Calculated properties

orthorhombic PdGdSi in Pmmn, #59 by r2SCAN => magnetization M 0.00 μ_B/atom
monoclinic Co4BiO8 in C2/m, #12 by r2SCAN+U => magnetization M 0.08 μ_B/atom
hexagonal MoVSe2S2 in P-6m2, #187 by r2SCAN+rVV10 => magnetization M 0.17 μ_B/atom
Co2Ni3 in R-3m by r2SCAN => magnetization M 1.17 μ_B/atom
tetragonal Ir9CoMn2 in P4/mmm, #123 by r2SCAN => magnetization M 0.00 μ_B/atom
orthorhombic Np2CdF11 in Ibam, #72 by r2SCAN+U => magnetization M 0.36 μ_B/atom
orthorhombic Pt3Co3Ti2 in Pmmm, #47 by r2SCAN => magnetization M 0.34 μ_B/atom
hexagonal Sn3Co2Ti3 in P-62m, #189 by r2SCAN => magnetization M 0.00 μ_B/atom
monoclinic PuPb2NaCl8 in P2/m, #10 by r2SCAN+rVV10 => magnetization M 0.42 μ_B/atom
trigonal VScCsBr6 in P312, #149 by r2SCAN+U+rVV10 => magnetization M 0.33 μ_B/atom
rhombohedral Rb2PuB2O6 in R-3m, #166 by r2SCAN+U => magnetization M 0.36 μ_B/atom
C12H14CoN4O6S2 in P21/c by r2SCAN+rVV10 => magnetization M 0.08 μ_B/atom